[PBEsol on HSE06 geometries] silicon-I, Ge–Cr defect pair (Ge_Si–Cr_i), charge +1, spin 5/2, about C2v symmetry, nucleus: Cr with 9 Si at 2.47 to 2.76 Å and 1 Ge at 2.78 Å, part of the defect and with the most spin: site spin magnetisation (Voronoi-cell integration) = 3.317 electrons
[PBEsol on HSE06 geometries] 4H-SiC (space group P63mc), N on C's site next to a vacancy of Si, 4H polytype, charge -2, spin 1/2, on the hexagonal site of C and the quasi-cubic site of Si, about C1 symmetry, nucleus: Si with 4 C at 1.84 to 1.90 Å, 1.84 Å from the atom with the most spin: site spin magnetisation (Voronoi-cell integration) = 0.018 electrons
[PBEsol on HSE06 geometries] monoclinic HfO2 (space group P21/c), interstitial Co, charge +1, spin 1, about Ci symmetry, nucleus: Hf with 7 O at 2.04 to 2.24 Å, 3.79 Å from the atom with the most spin, mean of 2 alike: site spin magnetisation (Voronoi-cell integration) = 0.003 electrons